Simulation summary

| formula | symmetry | system | method | remark | formation energy [eV] |
|---|---|---|---|---|---|
| Nb4N5 | I4/m, no. 87 | neutral point defect V_N, Wyck. 8h, x/a = 0.19, y/b = 0.59, z/c = 0, N-rich chemical potentials | DFT (r2SCAN) | - | 2.44 |
| molybdenum trioxide | Cmcm, no. 63 | neutral point defect V_O, Wyckoff position 4c at (0, 0.22, 0.25), O-rich limit | r2SCAN+rVV10 | Another defect let the crystal relax to a form that is 9 meV per atom lower, so the crystal is unstable at 0 K, and these numbers are for the undistorted form | 0.54 |
| BaErAgS3 | C2/m, no. 12 | neutral point defect V_Ba, Ba-rich limit | DFT (r2SCAN) | - | 6.08 |
| WCo3 | P-6m2 | neutral Co vacancy, site 2h at 1/3 2/3 0.27, Co-rich | DFT (r2SCAN) | ends as W on Co's site beside a vacancy of W | 0.47 |
| calcium metavanadate | C2/m, no. 12 | neutral point defect Vac_O, 4i site at (0.09, 0, 0.73), O-rich conditions | DFT (r2SCAN) | may be in an excited spin state | 4.14 |
| LaRu3Si2 | P6/mmm | neutral Si vacancy, Si-rich | DFT (r2SCAN) | - | 3.60 |
| Sr2Cu2CoO2S2 | I4/mmm, no. 139 | neutral point defect V_S, S-rich limit | DFT (r2SCAN) | - | 3.08 |
| Zr2Ni12P7 | P-6, no. 174 | neutral point defect V_P, 1e site (2/3, 1/3, 0), P-rich limit | DFT (r2SCAN) | - | 1.75 |
| ordered In0.5Al0.5N | Pna2_1, no. 33 | neutral point defect V_Al, Al-rich limit | DFT (r2SCAN) | - | 9.73 |
| Ti3C2N | Immm, no. 71 | neutral point defect V_N, N-rich limit | DFT (r2SCAN) | - | 2.87 |
| BiSbS3 | Pnma, no. 62 | neutral point defect V_Sb, Sb-rich limit | r2SCAN+rVV10 | - | 2.64 |
| CaCu3Ir4O12 | Im-3, no. 204 | neutral point defect V_O, O-rich limit | DFT (r2SCAN) | - | 3.24 |
| ZrAuGa | P6_3/mmc, no. 194 | neutral point defect V_Zr, Zr-rich limit | DFT (r2SCAN) | - | 1.88 |
| Sc3AlN | Pm-3m | neutral Al vacancy, Al-rich | DFT (r2SCAN) | - | 4.06 |
| Ag2HgGeS4 | I-42m, no. 121 | neutral point defect V_S, S-rich limit | DFT (r2SCAN) | - | 1.64 |
| C6H8CdCl2N2 | P2_1/m, no. 11 | neutral point defect V_Cl, 2e (0.11, 0.25, 0.85), Cl-rich environment | r2SCAN+rVV10 | - | 3.86 |